According to r2SCAN+rVV10//rev-vdW-DF2, loss of H from Mo(N(CH<sub>3</sub>)<sub>2</sub>)4(NH<sub>3</sub>)* to give Mo(N(CH<sub>3</sub>)<sub>2</sub>)4(NH<sub>2</sub>)* + H* on Mo/N-terminated β-Mo<sub>2</sub>N(001) (remark: this method puts whole depositions too far uphill; may include the slab's own magnetism) has a reaction energy E<sub>rxn</sub>, non-interacting separate adsorbates of -1.38 eV.

According to DFT (r2SCAN), an O atom (bonded to 3 Ga; 3.07 Å from the defect) at interstitial H (charge +1; as a hydroxyl; nearest metals Ga at 2.4 Å, Ga at 2.4 Å, Ga at 2.6 Å, Ga at 2.9 Å and Ga at 2.9 Å) in amorphous gallium zinc oxide with an atomic Ga:Zn ratio of 2:1 (remark: such values missed their lab check; a learned potential made the glass; includes a lasting rearrangement of the glass) has a nuclear quadrupole coupling constant C_Q of ¹⁷O of 5.59 MHz and an electric field gradient asymmetry parameter of 0.27.

According to B3LYP-D4/C-PCM, the third saddle point in the aqueous-phase reaction of F⁻ with the Si-O bond of Si(OSiH<sub>3</sub>)F<sub>2</sub>-OSiH<sub>3</sub> (SiO<sub>2</sub> cluster model) (4 further explicit waters, etchant at 1 mol/L, associative path; at this point: 3 H transfers) has a Si–O(leaving group) distance of 1.799 angstrom and an imaginary frequency magnitude of 766 cm⁻¹.

At the PBEsol on HSE06 geometries level, Be on C's site in C [Fd-3m] (charge 0, spin 1, about Cs symmetry, nucleus: C with 4 C at 1.50 to 1.55 Å, 1.5 Å from the atom with the most spin, mean of 2 alike, the higher in isotropic coupling's size of 2 such) shows an isotropic HFCC for ¹³C of -3.02 MHz, a dipolar part of the ¹³C hyperfine interaction, (A∥ − A<sub>iso</sub>)/2 of 1.27 MHz and a Voronoi spin population of the atom of 0.015 electrons.

At the hybrid DFT (HSE06) level, a complex of hafnium-site titanium and hafnium-site zirconium (Ti<sub>Hf</sub>–Zr<sub>Hf</sub>) in m-hafnium dioxide (charge -2, spin 1, about C1 symmetry, nucleus: O with 1 Zr at 1.96 Å, 1 Hf at 2.05 Å and 1 Ti at 2.14 Å, 2.14 Å from the atom with the most spin) shows a ¹⁷O hyperfine coupling (A<sub>xx</sub> + A<sub>yy</sub> + A<sub>zz</sub>)/3 of 3.58 MHz, a uniaxial hyperfine constant b of the oxygen-17 nucleus (A∥ = a + 2b) of 0.26 MHz, an e²qQ/h for ¹⁷O of -0.47 MHz, an asymmetry parameter η of 0.66, a Voronoi spin population of the atom of 0.041 electrons and an atomic s spin population ρ<sub>s</sub> (PAW sphere) of -0.001 electrons.

According to DD-RSH-CAM, Pb on Cd's site in Mg3CdTe4 [P-43m] (an ordered alloy) has a d<sub>NN</sub>(Pb–Te) at q = +2 of 2.87 angstrom, a displacement of Pb from the lattice site in charge state +2 of 0.00 angstrom, a d<sub>NN</sub>(Pb–Te) at q = +1 of 2.99 angstrom, a displacement of Pb from the lattice site in charge state +1 of 0.01 angstrom, a d<sub>NN</sub>(Pb–Te) at q = 0 of 3.07 angstrom and a displacement of Pb from the lattice site in charge state 0 of 0.01 angstrom.

At the PBEsol on HSE06 geometries level, a complex of phosphorus-site oxygen and phosphorus-site oxygen (O<sub>P</sub>–O<sub>P</sub>) in zinc-blende indium monophosphide (charge +1, spin 1/2, about Cs symmetry, nucleus: P with 4 In at 2.55 to 2.58 Å, 6.14 Å from the atom with the most spin) (remark: this charge is never the stable one) shows a Voronoi spin population of the atom of 0.011 electrons.

According to r2SCAN+rVV10 on r2SCAN geometries, an extra Ni atom in OSG (SiCOH) in which one quarter of the bridges are CH<sub>2</sub> (total charge +1, sample mean over the set of cells) (remark: not checked against measurements; the glass is a bond-switching model; an electronic state is unsure) has a migration barrier over 10 Å from the lowest-energy site of 0.94 eV.